Task: estimate the rVV10 result for C4S6 (space group #14) (-1% biaxial strain parallel to (010)).
Answer: computed minimum vertical band gap 1.550 eV

Q: What does B1WC give for SrN6 (space group #70)?
A: The computed minimum vertical band gap is 4.975 eV.